{"formula": "SnSi7", "sg": "I-42m", "xc": "DFT-LDA", "hole mass (harmonic mean over directions) [m_e]": 0.197, "shear modulus (Hill average) [GPa]": 55.01, "Young's modulus (Hill average) [GPa]": 135.8, "elastic constant C11 [GPa]": 140.4, "elastic constant C12 [GPa]": 57.32}
{"formula": "Al6P5As", "sg": "P3m1", "xc": "rSCAN", "hole mass (harmonic mean over directions) [m_e]": 0.408}
{"formula": "rock-salt lead sulfide", "measured": "hole mass 0.1 m_e (halite, density-of-states)", "xc": "AM05", "hole mass (harmonic mean over directions) [m_e]": 0.126}
{"formula": "Rb2TlBiCl6", "sg": "Fm-3m", "case": "on the lattice of Cs2TlBiCl6", "xc": "DFT (PBEsol)", "hole mass (harmonic mean over directions) [m_e]": 0.180}
{"formula": "B2NP", "sg": "P-6m2", "case": "pressure: 4 GPa", "xc": "GFN1-xTB (tight binding)", "remark": "doubtful: it relaxed to a cell whose proportions differ from the given one's by over 8%", "hole mass (harmonic mean over directions) [m_e]": 0.206}
{"formula": "HfLaNO2", "sg": "I212121", "xc": "r2SCAN meta-GGA", "hole mass (harmonic mean over directions) [m_e]": 1.158}
{"formula": "NbTaLiNaO6", "sg": "C2", "case": "+2% (100) biaxial strain, out-of-plane dimension fixed", "xc": "DFT (PBE)", "hole mass (harmonic mean over directions) [m_e]": 2.215, "energy relative to the unstrained cell [meV/atom]": 4.648, "mean in-plane stress, positive in tension [GPa]": 3.037}
{"formula": "ilmenite-type calcium stannate", "case": "pressure: 6 GPa", "xc": "DFT (PBEsol)", "remark": "doubtful", "hole mass (harmonic mean over directions) [m_e]": 1.957}
{"formula": "rubidium tetrafluoroborate (RbBF4)", "sg": "P4/mbm", "xc": "DFT (PBE)", "remark": "doubtful", "hole mass (harmonic mean over directions) [m_e]": 2.978}
{"formula": "CaH12O6Br2", "sg": "P321", "case": "[0001] axis strained uniaxially by -0.5%", "xc": "DFT (PBEsol)", "remark": "doubtful", "hole mass (harmonic mean over directions) [m_e]": 1.252}
{"formula": "Al4Sb3P", "sg": "P-43m", "case": "+3% strain along the [111] axis, no transverse cell relaxation", "xc": "PBE+D3", "hole mass (harmonic mean over directions) [m_e]": 0.185, "energy relative to the unstrained cell [meV/atom]": 7.826, "uniaxial stress, positive in tension [GPa]": 3.288}
{"formula": "HfZrTi2O8", "sg": "Cm", "case": "+1.12% shear strain between [010] and [100]", "xc": "GLLB-SC", "remark": "doubtful", "hole mass (harmonic mean over directions) [m_e]": 6.235}
{"formula": "InAl3N4", "sg": "Pm-3m", "xc": "DFT-LDA", "remark": "doubtful", "hole mass (harmonic mean over directions) [m_e]": 0.408}
{"formula": "2H-silver aluminate", "case": "under biaxial strain of +1.5% in the (0001) plane", "xc": "PBE+D3(BJ)", "remark": "doubtful", "hole mass (harmonic mean over directions) [m_e]": 2.411}
{"formula": "SnMgS2", "sg": "P4mm", "xc": "rev-vdW-DF2", "hole mass (harmonic mean over directions) [m_e]": 0.732}
{"formula": "SrKCO3F", "sg": "P-6m2", "case": "in the unit cell of KCaCO3F", "xc": "vdW-DF-cx", "remark": "doubtful", "hole mass (harmonic mean over directions) [m_e]": 1.757}